First-principles data

Within r2SCAN+rVV10, tetragonal Ag2 Ge1 Hg1 Te4 [I-4, No. 82] is found to have a calculated band-gap energy of 0.1 eV.
Within r2SCAN+rVV10, Rb2HgZn2GeTe6 [P21] is found to have a calculated band-gap energy of 0.4 eV.
RuOsAl6 [Cmmm] was studied in hybrid DFT (HSE06), where its calculated band-gap energy equals 0.6 eV.
vysotskite (palladium sulfide) was studied in hybrid DFT (HSE06), where its calculated band-gap energy equals 0.9 eV. As measured, it has a band gap of 1.6 eV (approximate, n-type).
Cs2AgVSe4 [Ibam] was studied in hybrid DFT (HSE06), where its calculated band-gap energy equals 1.7 eV.
InF3 [R-3c] was studied in G0W0 with spin-orbit coupling, where its calculated band-gap energy equals 8.6 eV. As measured, it has a band gap of 8.2 eV.
Within DFT (r2SCAN), monoclinic Au1 Cs2 O4 P1 [Cc, No. 9] is found to have a calculated band-gap energy of 4.0 eV.
triclinic Fe1 In1 Li1 O6 W1 [P1, No. 1] was studied in r2SCAN+U, where its calculated band-gap energy equals 1.7 eV.
monoclinic Hf2 O3 Se1 [P21, No. 4] was studied in DD-RSH-CAM with spin-orbit coupling, where its calculated band-gap energy equals 4.2 eV.
rhombohedral K1 Lu1 O2 [R-3m, No. 166] was studied in hybrid DFT (HSE06), where its calculated band-gap energy equals 5.4 eV.
SrSn2Sb2 [R-3m] was studied in hybrid DFT (HSE06), where its calculated band-gap energy equals 0.0 eV.
Within r2SCAN+rVV10, SnGeTe2 [P21/m] is found to have a calculated band-gap energy of 0.3 eV.
ZnAl2SiN4 [Pmn21] was studied in DD-r2SCANH with spin-orbit coupling, where its calculated band-gap energy equals 6.1 eV.
Within hybrid DFT (HSE06), cubic Al2 Be1 Se4 [Fd-3m, No. 227] is found to have a calculated band-gap energy of 2.2 eV.
orthorhombic La2 S2 Se2 Sr1 [Fdd2, No. 43] was studied in hybrid DFT (HSE06), where its calculated band-gap energy equals 2.7 eV.
orthorhombic Ru3 Sc2 Zr1 [Cmmm, No. 65] was studied in DFT (r2SCAN), where its calculated band-gap energy equals 0.0 eV.